Simulation summary

Formula, Symmetry, Case, Functional, Result, lab value
Mo3InSe3, P63/m, "(0001) surface, 11.1 Å film", DFT-LDA, specific surface energy 1.14 J/m², -
Pt6Si2Ge, P-6, -, DFT (r2SCAN), electronic DOS in a window of about ±0.4 eV centered on the Fermi energy 0.218 states/eV per atom, -
Pd, Fm-3m, "Co substituting for Pd, 1 in 27", DFT (PBEsol), a-axis lattice constant 3.864 Å; average distance from the impurity site to the 12 nearest atoms 2.700 Å; ΔV_atom/V_atom -0.673 %, -
9R-zinc monosulfide(112̄0) surface, -, 3.7 Å slab, HSE06+D3(BJ), "calculated direct gap E_g,dir 4.284 eV", "bulk ZnS (cubic, F-43m): band gap = 3.8 eV (single crystal)"